According to r2SCAN, cubic Ge (Fd-3m) (in tension along [110], other stresses relaxed) has a transverse strain along [001] at 15% tensile strain of -6.2 %, a transverse strain along [001] at 17.5% tensile strain of -7.6 %, a transverse strain along [001] at 20% tensile strain of -9.6 %, a transverse strain along [001] at 22.5% tensile strain of -11.6 %, a transverse strain along [001] at 25% tensile strain of -13.8 % and a transverse strain along [001] at 27.5% tensile strain of -16.3 %.